Crystal & Space group & Case & Method & Remark & Result \\
\hline
monoclinic hafnium(IV) oxide & P2_1/c & substitutional ruthenium impurity at the hafnium site, charge +2, spin 1, about C1 symmetry, nucleus: Ru with 7 O at 1.85 to 2.13 Å, part of the defect and with the most spin & HSE06 & not checked against measurements & ¹⁰¹Ru quadrupole coupling constant CQ 104 MHz; nuclear quadrupole coupling asymmetry η 0.20 \\
Ta2Si & I4/mcm & 0.2 at.% excess Si & RPBE + transition-state theory with r2SCAN vibrations & the same calculation in r2SCAN missed its lab check on diffusion in compounds; a lower path may exist & Ea(Si, ∥ c, 300 °C) for net transport, non-tracer 4.28 eV; log₁₀(Dc / cm² s⁻¹) for net Si transport at 100 °C (non-tracer) -60.3; log₁₀(Dc / cm² s⁻¹) for net Si transport at 300 °C (non-tracer) -40.2; log₁₀(Dc / cm² s⁻¹) for net Si transport at 400 °C (non-tracer) -34.6 \\
CH⁻ loss from C2H3⁻ to form CH2 in the gas phase & - & parent molecule: vinyl radical & ωB97M-V//ωB97X-D3(BJ) & not checked against measurements & energy of dissociation at 0 K 6.51 eV \\
gas-phase reaction Sb(SiMe3)3 + H2O → Sb(SiMe3)2(OH) + SiHMe3 & - & - & ωB97M-V//PBE0-D3(BJ) & not checked against measurements; the barrier from the reactants' complex may be much higher & single-step enthalpy of the transition state relative to separated reactants at 298 K 230.8 kJ/mol; Gibbs free energy of activation at 298 K and 1 bar (one step, relative to separated reactants) 270 kJ/mol; Gibbs free energy of activation at 500 K and 1 bar (one step, relative to separated reactants) 299 kJ/mol; Gibbs free energy of activation at 700 K and 1 bar (one step, relative to separated reactants) 328 kJ/mol \\
antiparallel HfS2/ZrS2 heterobilayer with AbC BaC stacking (HfS2 on top) & - & sites lettered from the bottom, anions in capitals, strained to a common lattice & LDA & not checked against measurements & E − E(AbC AcB) 3.87 meV per unit cell; interlayer spacing d (between the facing atomic planes) 2.880 angstrom; potential step (top vacuum minus bottom vacuum) -43.7 mV; interlayer C-mode frequency (rigid-layer approximation) 14.1 1/cm; layer-breathing phonon frequency with the layers treated as rigid 37.2 1/cm \\
CH3C* → CH3* + C* on Pt(111) & - & - & optB88-vdW//rev-vdW-DF2 & the same calculation in rev-vdW-DF2 missed its lab check & activation energy (Ea) relative to the adsorbed reactant state 1.88 eV \\
hexagonal gallium mononitride & - & missing gallium atom paired with a fluorine interstitial defect, charge -2, Cs symmetry & RPBE at r2SCAN's lattice & - & F-N bond distance at the defect site 1.470 angstrom \\
gaseous BH(OH)⁻ & - & singlet, anion of: hydrido(hydroxo)boron & ωB97X-D3(BJ) & - & harmonic vibrational wavenumber (mode 1 of 6, in increasing order) 814 1/cm; harmonic vibrational wavenumber (mode 2 of 6, in increasing order) 925 1/cm; harmonic vibrational wavenumber (mode 3 of 6, in increasing order) 1065 1/cm; harmonic vibrational wavenumber (mode 4 of 6, in increasing order) 1174 1/cm; harmonic vibrational wavenumber (mode 5 of 6, in increasing order) 2128 1/cm; harmonic vibrational wavenumber (mode 6 of 6, in increasing order) 3952 1/cm \\
reaction CH2=CF(g) → CH2C(g) + F(g) & - & parent molecule: 1-fluorovinyl radical & B2GP-PLYP-D3(BJ)//ωB97X-D3(BJ) & not checked against measurements & energy required to break the bond at T = 0 K 3.90 eV \\
interstitial O in a stack of monoclinic HfO2(010) between W(110) electrodes with 5.6 more O per nm² & - & 3.5 Å inside the electrode from interface 1, 9.4×10¹³ per cm² & HSE06 & one site in one model; includes a wider rearrangement of the stack; only its sign was checked against measurements & ΔΦB,n (> 0 when the effective work function increases) 0.01 eV \\
amorphous Ga-Zn-O with Ga:Zn = 1:5 & - & Zn atom (neighbours O at 1.89, 1.91, 1.99 and 2.05 Å; nearest metal Zn at 2.85 Å; 6.27 Å from the defect) at an O vacancy holding one H (charge 0; as H on metal; the missing O was bonded to 1 Ga and 3 Zn; nearest metals Ga at 1.7 Å, Zn at 2.2 Å, Zn at 2.3 Å, Zn at 2.7 Å and Zn at 3.3 Å) & HSE06 on r2SCAN geometries & a learned potential made the glass; it may ionize in a larger cell; this form is never the stable one in HSE06 & local s spin magnetization inside the PAW sphere 0.003 electrons; on-site p spin magnetisation within the PAW radius 0.003 electrons; on-site d spin population (PAW sphere) 0.001 electrons \\
Cu (copper) & Fm-3m & random distribution of Ru on the Cu sublattice, 2.9 per 100 lattice sites & r2SCAN on PBEsol geometries & - & approx. Cu share of PDOS(EF) 83 %; approx. Ru share of PDOS(EF) 17 % \\